Simulation summary

GGA-PBEsol predicts that a phosphorus-on-gallium substitution in ZnInGaO₄ in R3m, #160 (modeled as ordered, charge state q = +2) (remark: its small supercell probably lowers the symmetry) has a distance from P to O (the 3 nearest O) of 1.62 Å, a stretching force constant between P and O (the 3 nearest O) of 16.4 eV/Å², a distance from P to O (the 4th nearest O) of 1.75 Å, a stretching force constant between P and O (the 4th nearest O) of 2.1 eV/Å², a distance from P to O (the 5th nearest O) of 1.81 Å and a stretching force constant between P and O (the 5th nearest O) of -0.4 eV/Å².
GGA-PBEsol predicts that a phosphorus-on-aluminum substitution in alpha-Al₂O₃ in R-3c, #167 (charge state +2) has a distance from P to O (the 3 nearest O) of 1.70 Å, a stretching force constant between P and O (the 3 nearest O) of 7.8 eV/Å², a distance from P to O (the 4th to 6th nearest O) of 1.81 Å and a stretching force constant between P and O (the 4th to 6th nearest O) of 1.1 eV/Å².
r2SCAN meta-GGA gives P on Hf's site in monoclinic HfO2 in P21/c (charge -1, P relaxed off the site) a distance from P to O (the nearest O among the neighbors of P and of its starting site) of 1.64 Å, a stretching force constant between P and O (the nearest O among the neighbors of P and of its starting site) of 15.4 eV/Å², a distance from P to O (the 2nd nearest O among the neighbors of P and of its starting site) of 1.66 Å, a stretching force constant between P and O (the 2nd nearest O among the neighbors of P and of its starting site) of 13.5 eV/Å², a distance from P to O (the 3rd nearest O among the neighbors of P and of its starting site) of 1.69 Å and a stretching force constant between P and O (the 3rd nearest O among the neighbors of P and of its starting site) of 11.6 eV/Å².
GGA-PBEsol predicts that a phosphorus-on-gallium substitution in α-Ga₂O₃ (charge state +2) has a distance from P to O (the 3 nearest O) of 1.69 Å, a stretching force constant between P and O (the 3 nearest O) of 7.6 eV/Å², a distance from P to O (the 4th to 6th nearest O) of 1.84 Å and a stretching force constant between P and O (the 4th to 6th nearest O) of -0.3 eV/Å².
r2SCAN meta-GGA gives a phosphorus-on-beryllium substitution in wurtzite BeO (charge state +3) a distance from P to O (the 3 nearest O) of 1.54 Å, a stretching force constant between P and O (the 3 nearest O) of 30.7 eV/Å², a distance from P to O (the 4th nearest O) of 1.55 Å and a stretching force constant between P and O (the 4th nearest O) of 28.8 eV/Å².